Calculated properties

An ordered monolayer of the thiol C4H10S (R-SH → RS* + ½ H2, R = butyl) on adsorbate-free Ru(101̄0) surface (packing density 4.36 molecules/nm², 1 per supercell) was studied in rev-vdW-DF2 (remark: this kind of calculation missed its lab check; such changes were mostly too negative), where its work function change upon coating equals -1.11 eV.
An ordered monolayer of the phosphonic acid C12H24F3O3P (R-PO(OH)2 → RPO3H* + H*, R = 12,12,12-trifluorododecyl, H* on a surface anion) on bare (1̄11) surface of the monoclinic polymorph of ZrO₂ (packing density 2.25 molecules/nm², 1 per supercell) was studied in BEEF-vdW on rev-vdW-DF2 geometries (remark: this kind of calculation missed its lab check; such changes were mostly too negative; protons moved, so the layer isn't quite the equation's product), where its ΔWF upon coating (vacuum-level offset, band bending not included) equals 0.10 eV.